Computed values

UTi2H6 (R3) by DFT (r2SCAN) => maximum atomic magnetic moment μ_max 1.91 μ_B, μ0M 0.37 T, absolute value of the spin polarization at EF 47 %, energy change from FM to the most stable non-FM ordering 5 meV per magnetic atom
monoclinic EuB3O6 (C2/c) by DFT (r2SCAN) => ΔEf -2.79 eV atom⁻¹
tetragonal RaInAlTe4 (I-4) by HSE06+D3 => calculated band gap 2.05 eV
Os3As2P4 (Pnnm) by DFT (r2SCAN) => crystal density 10.04 g/cm3, energy relative to competing phases 7 meV atom⁻¹, cohesive energy per atom 5.34 eV atom⁻¹
Ba3AlS4I (Ima2) by r2SCAN+rVV10 => crystal density 4.24 g/cm3, cohesive energy per atom 4.74 eV atom⁻¹
orthorhombic RbSrBi (Pnma) by r2SCAN+rVV10 => modulus of rigidity 10 GPa, Young's modulus (Y) 27 GPa
TlLuO2 (P63/mmc) by r2SCANh => atomic volume 16.0 Å³ per atom
cubic Hf4Os3Ir (Im-3m) by DFT (PBE) => ΔEf -0.70 eV atom⁻¹
orthorhombic Y3O3BrCl2 (Cmme) by hybrid DFT (HSE06) => calculated band gap 6.08 eV
tetragonal MnRhSbO6 (P4_2nm) by r2SCAN+U (remark: the magnetic order is undecided) => total magnetic moment per atom 0.33 Bohr magnetons per atom
tetragonal USb2 (P4/nmm) by r2SCAN+rVV10 => total magnetic moment per atom 0.00 Bohr magnetons per atom
cubic CdIn2S4 (Fd-3m) by hybrid DFT (HSE06) => ΔEf -0.73 eV atom⁻¹